First-principles data

Formula & Symmetry & Functional & Remark & Conduction-band effective mass [mₑ] \\
\hline
ZrPtGe & F$\bar{4}$3m & PBEsol+SOC & - & 1.10 \\
Sr2Ca2Cd2As2SbP & Cm & HISS+SOC & - & 0.15 \\
LiSr$_{2}$AgAs$_{2}$ & P$\bar{6}$m2 & HSE06 hybrid DFT & - & 0.08 \\
LiAgS & F$\bar{4}$3m & HSEsol & - & 0.20 \\
Cd6ZnSe7 & R3m & AM05 & - & 0.07 \\
RbKCa$_{2}$Sb$_{2}$ & P4mm & r2SCAN meta-GGA & - & 0.69 \\
CaIn$_{2}$Te$_{4}$ & I4/m & mBEEF & - & 0.36 \\
BaCaPd$_{2}$O$_{6}$ & Amm2 & r2SCAN meta-GGA & doubtful & 1.24 \\